{"compound": "intermetallic Ag2Al", "space_group": "P2/m", "system": "Mg substituting for Ag (Mg_Ag) (next to 10 Ag and 2 Al), 1 of 16 replaced", "method": "MACE-MPA-0 (machine-learned potential)", "substitutional energy [eV]": -0.42}
{"compound": "Sb16 Se1 Te5", "space_group": "P2/m", "method": "rev-vdW-DF2", "atomic volume [Å³ per atom]": 31.4}